Q: What does HSE06 on r²SCAN geometries give for an O vacancy (charge +1) in low-density a-InGaZnO₄ model with ρ = 4.75 g·cm⁻³ (remark: not checked against measurements; a learned potential made the glass; such forms are almost never the stable ones; some sites may ionize in a larger cell)?
A: The site-averaged root-mean-square width of the overall ESR hyperfine envelope from In, Ga and H nuclei (31 sites) is 284.9 mT, the standard deviation σ of the entire electron paramagnetic resonance spectrum due to indium, gallium and hydrogen hyperfine splittings, smallest of 31 sites is 53.1 mT, the maximum standard deviation of the full EPR spectrum due to In, Ga and H hyperfine coupling among 31 sites is 718.2 mT and the 1σ spread over 31 sites in the rms width of the full EPR spectrum due to In, Ga and H hyperfine splittings is 170.3 mT.